Simulation summary

LiRhAl₂ [#225] by r²SCAN (remark: not checked against measurements) → ballistic conductance per area (across the (001) plane) 0.900 ×10¹⁵ S/m², ballistic conductance per area (across the (110) plane) 0.886 ×10¹⁵ S/m², ballistic conductance per area (across the (111) plane) 0.899 ×10¹⁵ S/m², ballistic conductance per area (mean over all planes) 0.896 ×10¹⁵ S/m²
Lu3Ni2Ge3 [Cmcm], r2SCAN structure, axes a < b < c by LAK → ballistic conductance per area (across the (111) plane) 0.297 ×10¹⁵ S/m²
YNiIn2 [Cmcm], r2SCAN structure, axes a < c < b by PBEsol → ballistic conductance per area (across the (111) plane) 0.433 ×10¹⁵ S/m²
HfIr₃ [#221] by LAK (remark: not checked against measurements) → ballistic conductance per area (across the (001) plane) 0.866 ×10¹⁵ S/m², ballistic conductance per area (across the (110) plane) 0.832 ×10¹⁵ S/m², ballistic conductance per area (across the (111) plane) 0.839 ×10¹⁵ S/m², ballistic conductance per area (mean over all planes) 0.846 ×10¹⁵ S/m²
Mg₃Ir [#185], r²SCAN geometry by r2SCAN with spin–orbit coupling → ballistic conductance per area (across the (0001) plane) 0.378 ×10¹⁵ S/m², ballistic conductance per area (across the (10-10) plane) 0.392 ×10¹⁵ S/m², ballistic conductance per area (across the (11-20) plane) 0.394 ×10¹⁵ S/m², ballistic conductance per area (across the (10-11) plane) 0.423 ×10¹⁵ S/m²
Pd₂In₃ [#164], r²SCAN geometry by r2SCAN with spin–orbit coupling → ballistic conductance per area (across the (0001) plane) 0.416 ×10¹⁵ S/m², ballistic conductance per area (across the (10-10) plane) 0.536 ×10¹⁵ S/m², ballistic conductance per area (across the (11-20) plane) 0.522 ×10¹⁵ S/m², ballistic conductance per area (across the (10-11) plane) 0.513 ×10¹⁵ S/m²
Ta₃AlC₂ MAX phase by PBEsol (remark: not checked against measurements) → ballistic conductance per area (across the (0001) plane) 0.0936 ×10¹⁵ S/m², ballistic conductance per area (across the (10-10) plane) 0.113 ×10¹⁵ S/m², ballistic conductance per area (across the (11-20) plane) 0.113 ×10¹⁵ S/m², ballistic conductance per area (across the (10-11) plane) 0.112 ×10¹⁵ S/m², ballistic conductance per area (mean over all planes) 0.108 ×10¹⁵ S/m²
MgIn [P4/mmm] by LAK (remark: not checked against measurements) → ballistic conductance per area (across the (001) plane) 0.864 ×10¹⁵ S/m², ballistic conductance per area (across the (100) plane) 0.896 ×10¹⁵ S/m², ballistic conductance per area (across the (110) plane) 0.985 ×10¹⁵ S/m², ballistic conductance per area (across the (101) plane) 0.888 ×10¹⁵ S/m², ballistic conductance per area (across the (111) plane) 0.973 ×10¹⁵ S/m², ballistic conductance per area (mean over all planes) 0.926 ×10¹⁵ S/m²